Calculated properties

Within SevenNet-0 (machine-learned potential), AuFeSe2 (space group #160) is found to have a formation energy of -0.07 eV per atom.
VNbO5 (space group #10) was studied in DFT (PBE), where its mean electron effective mass equals 1.21 electron masses.
The (010) surface of Cd4SSe3 (space group Cm) (6.5 Å film) was studied in DFT (PBE), where its electron affinity equals 4.13 eV.
Within PET-OMat-S+D3(BJ) (machine-learned potential), substitutional Ga on the Sn site in ordered Sn0.2Si0.8C (space group #160) (on 1 of 4 sublattice sites) is found to have a substitution energy of -1.07 eV.
Within PW91, the (110) facet of zinc-blende cadmium sulfide (space group #216) (6.2 Å thick) is found to have an electron affinity of 4.14 eV. Measurements on CdS (P63mc) find an electron affinity of 4.5 eV (n-type).
Within GW (G0W0@PBE), SiGe (space group Cm) is found to have a computed band gap of 0.93 eV. In experiments on Si0.5Ge0.5 (alloy, amorphous), the optical gap is 1.43 eV (film, hydrogenated a-Si,Ge:H, about 50 at.% Ge, magnetron sputtered, Tauc plot).
Within DFT (PBE), GdEuO2 (space group #160) is found to have a mean Fermi velocity of 1.973 10⁵ m/s and a largest spin moment on one atom of 6.747 μB.
Substitutional O on the N site (site 1 of 3) in Hf3CN2 (space group #10) (on 1 of 8 sublattice sites) was studied in DFT (PBEsol), where its substitution energy equals -1.22 eV.
Within r2SCAN+rVV10, a two-dimensional crystal of ordered HfSnS1.5Se2.5 (space group #8) (2-layer-thick film) is found to have a hole mass (harmonic mean over directions) of 0.353 m_e.
A neutral H interstitial in β-silicon nitride (28-atom supercell) was studied in DFT (PBEsol) (remark: doubtful), where its net spin moment of the cell equals 0.220 μB and its largest spin moment on one atom equals 0.011 μB.
The (11-20) facet of hexagonal iron telluride (4.0 Å thick) was studied in DFT (PBEsol), where its surface energy equals 0.66 J/m².
The (001) facet of diamond-cubic germanium (space group #227) (18.7 Å layer with hydrogen surface passivation) was studied in DFT (PBEsol), where its electron affinity equals 3.83 eV.
Within r2SCAN+SOC, the (100) facet of HfZrCu (space group #107) (6.3 Å thick) is found to have a work function of 3.82 eV.
Within DFT (PBE), the (001) facet of FeMoSi2 (space group #4) (9.4 Å thick) is found to have a work function of 3.62 eV.
The (110) facet of chalcopyrite copper indium sulfide (5.9 Å thick) was studied in PBEsol+D3, where its ionization potential equals 5.27 eV. Experiment gives CuInS2 (I-42d) an ionisation energy of 5.05 eV.
Neutral interstitial N in HfZr2N3 (space group #164) (24-atom supercell, referenced to the pure elements) was studied in DFT (PBE), where its formation energy equals 2.93 eV.